r2SCAN+rVV10 predicts that the etch step Cl2(g) → Cl (held as an anion, near the surface but with no covalent bond to it) + Cl (on the site's neighbour Si), with the surface's Si-Si parted, and Si-H formed (the first reaction of Cl2 near the Si-Si chain bond of (*Si)(*SiH)2SiH) on Si(110), with one H on each top Si atom (1.25 nm² cell) has a dipole change Δμ per cell along the outward surface normal (TS minus starting surface) of -1.16 e Å and a net charge on the reacting Si atom at the transition state from Hirshfeld population analysis of 0.10 e.